First-principles data

## Ga in Cu
DFT-r2SCAN results
SFE change per unit solute content: -5.13 mJ/m² per at.%
stacking fault energy at zero solute concentration: 51.1 mJ/m²
volume increase per atom of solute in solid solution: 2.93 Å³

## Au in Cu
DFT-r2SCAN results
SFE change per unit solute content: -0.732 mJ/m² per at.%
stacking fault energy at zero solute concentration: 51.1 mJ/m²
volume increase per atom of solute in solid solution: 7.04 Å³

## Sc in Cu
DFT-r2SCAN results
SFE change per unit solute content: -2.17 mJ/m² per at.%
stacking fault energy at zero solute concentration: 51.1 mJ/m²
volume increase per atom of solute in solid solution: 9.34 Å³

## vanadium in copper
DFT-r2SCAN results
SFE change per unit solute content: 0.309 mJ/m² per at.%
stacking fault energy at zero solute concentration: 51.1 mJ/m²
volume increase per atom of solute in solid solution: 3.91 Å³

## antimony in copper
DFT-r2SCAN results
SFE change per unit solute content: -7.46 mJ/m² per at.%
stacking fault energy at zero solute concentration: 51.1 mJ/m²
volume increase per atom of solute in solid solution: 11.6 Å³